Formula	Space group	Case	Method	Remark	Result
Co2AuSi2 (cobalt gold silicide)	P4/mbm, #127	-	DFT-LDA	-	mean density of states in a window of roughly ±0.2 eV centred on E_F 0.335 states/eV per atom
PdNiGe (palladium nickel germanide)	P4/nmm, #129	+1% strain along the [001] axis, no transverse cell relaxation	r²SCAN+rVV10	-	mean density of states in a window of roughly ±0.2 eV centred on E_F 0.164 states/eV per atom; energy difference ΔE with respect to the unstrained lattice 1.314 meV per atom; uniaxial stress σ (positive in tension) 3.046 GPa
intermetallic Ti2Ni	I4/mmm, #139	-1.2% (001) biaxial strain	rMS-RPBEl	-	mean density of states in a window of roughly ±0.2 eV centred on E_F 0.777 states/eV per atom; Fermi velocity averaged over the Fermi surface 3.476 10⁵ m/s; energy difference ΔE with respect to the unstrained lattice 2.174 meV per atom; avg. in-plane stress (+ = tension) -1.964 GPa
intermetallic LiMoOsIn	F-43m, #216	-	HSE12s	-	mean density of states in a window of roughly ±0.2 eV centred on E_F 0.025 states/eV per atom; G_VRH 50.10 GPa; Hill-averaged Young's modulus 138.6 GPa; elastic tensor component C11 273.1 GPa; elastic tensor component C12 159.0 GPa; elastic tensor component C44 45.94 GPa
intermetallic SrLaYAg	P4mm, #99	-	WC	-	mean density of states in a window of roughly ±0.2 eV centred on E_F 1.130 states/eV per atom; Fermi velocity averaged over the Fermi surface 2.774 10⁵ m/s
SrAuSn	P4/nmm	-	HISS	-	mean density of states in a window of roughly ±0.2 eV centred on E_F 0.483 states/eV per atom
intermetallic MnRu3Ga2	P-3m1, #164	-	WC	-	mean density of states in a window of roughly ±0.2 eV centred on E_F 0.637 states/eV per atom; spin polarisation in the vicinity of the Fermi level 21.51 %; largest local magnetic moment (spin contribution) 2.667 μB
Co4Rh	I4/m	-1% biaxial strain in the (001) plane	DFT-LDA	-	mean density of states in a window of roughly ±0.2 eV centred on E_F 1.555 states/eV per atom; spin polarisation in the vicinity of the Fermi level -34.30 %; largest local magnetic moment (spin contribution) 1.649 μB
intermetallic BaIn2	Imma, #74	ε_biax = +1.5% in the (001) plane, all other strains zero	HSE06 hybrid DFT	-	mean density of states in a window of roughly ±0.2 eV centred on E_F 0.158 states/eV per atom; energy difference ΔE with respect to the unstrained lattice 3.593 meV per atom; avg. in-plane stress (+ = tension) 1.113 GPa
TaNiP (tantalum nickel phosphide)	P63/mmc, #194	lattice fixed to that of HfNiP	DFT (PBEsol)	-	mean density of states in a window of roughly ±0.2 eV centred on E_F 0.330 states/eV per atom; largest local magnetic moment (spin contribution) 0.000 μB; ħω_p (directional average) 1.984 eV; ω_p (basal plane) 1.915 eV; ω_p ∥ c 2.115 eV; direction-averaged ρλ 36.85 10⁻¹⁶ Ω m²
Zr3ZnPtNiAl3	P-6, #174	-	HSEsol+SOC	doubtful: the average over energy may be far from the value at the Fermi level itself, and can even change the other way	mean density of states in a window of roughly ±0.2 eV centred on E_F 0.337 states/eV per atom
intermetallic TiTaAl2	P2/m, #10	-	DFT (PBEsol)	-	mean density of states in a window of roughly ±0.2 eV centred on E_F 0.887 states/eV per atom; Fermi velocity averaged over the Fermi surface 2.927 10⁵ m/s
intermetallic BaPdCuGa	R3m, #160	+3% (0001) biaxial strain	AM05	-	mean density of states in a window of roughly ±0.2 eV centred on E_F 0.592 states/eV per atom; Fermi velocity averaged over the Fermi surface 5.025 10⁵ m/s; energy difference ΔE with respect to the unstrained lattice 19.99 meV per atom; avg. in-plane stress (+ = tension) 4.577 GPa
Y3GaN (yttrium gallium nitride)	Pm-3m, #221	+0.8% [001] uniaxial strain	DFT (PBEsol)	-	mean density of states in a window of roughly ±0.2 eV centred on E_F 0.358 states/eV per atom; ħω_p (directional average) 3.232 eV; ω_p (basal plane) 3.218 eV; ω_p ∥ c 3.260 eV; direction-averaged ρλ 22.55 10⁻¹⁶ Ω m²; in-plane ρλ product 22.77 10⁻¹⁶ Ω m²
CrB-type VB	-	ε_biax = +2.4% in the (100) plane, all other strains zero	r²SCAN+D3(BJ)	-	mean density of states in a window of roughly ±0.2 eV centred on E_F 0.308 states/eV per atom; Fermi velocity averaged over the Fermi surface 4.034 10⁵ m/s; energy difference ΔE with respect to the unstrained lattice 22.87 meV per atom; avg. in-plane stress (+ = tension) 16.39 GPa
AlGa2PBi2	I-4m2	-	HSE06 hybrid DFT	-	mean density of states in a window of roughly ±0.2 eV centred on E_F 0.008 states/eV per atom